Calculated properties

[r2SCAN+U] tetragonal BiPuO₄ (bismuth plutonium oxide) (I4₁/amd): mean Bader charge (Bi) = 2.15 e, mean Bader charge (Pu) = 2.55 e, mean Bader charge (O) = -1.18 e
[r²SCAN] orthorhombic intermetallic Sc₃Ni (Pnma): mean Bader charge (Ni) = -2.95 e
[r2SCAN+rVV10] monoclinic C₁₄H₆F₈Si (C2/c): mean Bader charge (Si) = 2.93 e, mean Bader charge (C) = 0.15 e, mean Bader charge (H) = 0.05 e, mean Bader charge (F) = -0.67 e
[r²SCAN] trigonal LaHf₂N₃ (lanthanum hafnium nitride) (P-3m1): mean Bader charge (La) = 1.21 e, mean Bader charge (Hf) = 2.24 e, mean Bader charge (N) = -1.90 e
[r²SCAN] tetragonal RbOsO₄ (rubidium osmium oxide) (I4₁/a): mean Bader charge (Rb) = 0.91 e, mean Bader charge (Os) = 2.61 e, mean Bader charge (O) = -0.88 e
[r²SCAN] tetragonal intermetallic Mg₂MnRh₉ (P4/mmm): mean Bader charge (Mg) = 1.62 e, mean Bader charge (Mn) = 0.94 e, mean Bader charge (Rh) = -0.46 e
[r²SCAN] orthorhombic intermetallic SrAuZn₂Sn (Imm2): mean Bader charge (Sr) = 1.42 e, mean Bader charge (Au) = -1.18 e, mean Bader charge (Zn) = -0.08 e, mean Bader charge (Sn) = -0.07 e
[r²SCAN] monoclinic intermetallic Ti₄Pt₂In₅ (P2/m): mean Bader charge (Ti) = 1.27 e, mean Bader charge (Pt) = -1.56 e, mean Bader charge (In) = -0.39 e
[r²SCAN] Sr2Zn5Ga (Cmcm): mean Bader charge (Sr) = 1.34 e, mean Bader charge (Zn) = -0.37 e, mean Bader charge (Ga) = -0.83 e
[r2SCAN+rVV10] monoclinic Cs₂Hg₃Br₈ (cesium mercury bromide) (C2/m): mean Bader charge (Cs) = 0.86 e, mean Bader charge (Hg) = 0.72 e, mean Bader charge (Br) = -0.48 e
[r²SCAN] tetragonal intermetallic CaAg₂Zn₂ (I4/mmm): mean Bader charge (Ca) = 1.43 e, mean Bader charge (Ag) = -0.48 e, mean Bader charge (Zn) = -0.23 e
[r2SCAN+rVV10] triclinic C₁₁H₁₆BrClNOPt (P-1): mean Bader charge (N) = -1.27 e, mean Bader charge (H) = 0.04 e, mean Bader charge (Pt) = 0.46 e, mean Bader charge (C) = 0.18 e, mean Bader charge (O) = -1.13 e, mean Bader charge (Br) = -0.04 e
[r²SCAN] rhombohedral intermetallic SrNiPd₂In₄ (R-3m): mean Bader charge (Sr) = 1.38 e, mean Bader charge (Ni) = -0.31 e, mean Bader charge (Pd) = -0.83 e, mean Bader charge (In) = 0.15 e
[r2SCAN+rVV10] triclinic C₁₂H₃₂Cl₂MgN₄O₆ (P-1): mean Bader charge (N) = -1.32 e, mean Bader charge (H) = 0.14 e, mean Bader charge (Mg) = 1.78 e, mean Bader charge (C) = 0.71 e, mean Bader charge (O) = -1.30 e, mean Bader charge (Cl) = -0.78 e
[r2SCAN+U+rVV10] V3Br7Cl (P3m1): mean Bader charge (V) = 1.55 e, mean Bader charge (Br) = -0.57 e, mean Bader charge (Cl) = -0.68 e
[r²SCAN] cubic Mg₆HfO₈ (magnesium hafnium oxide) (Fm-3m): mean Bader charge (Mg) = 1.75 e, mean Bader charge (Hf) = 2.57 e, mean Bader charge (O) = -1.63 e
[r²SCAN] Nb2BC (Cmcm): mean Bader charge (Nb) = 1.47 e, mean Bader charge (B) = -1.05 e, mean Bader charge (C) = -1.89 e
[r²SCAN] trigonal KLiBiF₆ (potassium lithium bismuth fluoride) (P-31c): mean Bader charge (K) = 0.92 e, mean Bader charge (Li) = 0.92 e, mean Bader charge (Bi) = 2.53 e, mean Bader charge (F) = -0.73 e
[r²SCAN] orthorhombic CuScSe₂ (copper scandium selenide) (Pnma): mean Bader charge (Cu) = 0.40 e, mean Bader charge (Sc) = 1.78 e, mean Bader charge (Se) = -1.09 e
[r²SCAN] monoclinic V₄Cr₂Ge₃C₃ (C2/c): mean Bader charge (V) = 1.30 e, mean Bader charge (Cr) = 1.01 e, mean Bader charge (Ge) = -0.71 e, mean Bader charge (C) = -1.70 e
[r²SCAN] tetragonal Sr₂Ir₄AlGe₃ (strontium iridium aluminum germanide) (P-4m2): mean Bader charge (Sr) = 1.40 e, mean Bader charge (Ir) = -1.39 e, mean Bader charge (Al) = 1.92 e, mean Bader charge (Ge) = 0.27 e
[r²SCAN] tetragonal intermetallic Sc₂RuCu (P4/mmm): mean Bader charge (Sc) = 1.49 e, mean Bader charge (Ru) = -1.75 e, mean Bader charge (Cu) = -1.23 e
[r²SCAN] hexagonal intermetallic Zr₂Zn₃Al (P6₃/mmc): mean Bader charge (Zr) = 1.10 e, mean Bader charge (Zn) = -0.86 e, mean Bader charge (Al) = 0.37 e
[r²SCAN] rhombohedral Ca₂LaNbO₆ (calcium lanthanum niobium oxide) (R3): mean Bader charge (Ca) = 1.58 e, mean Bader charge (La) = 2.12 e, mean Bader charge (Nb) = 2.85 e, mean Bader charge (O) = -1.36 e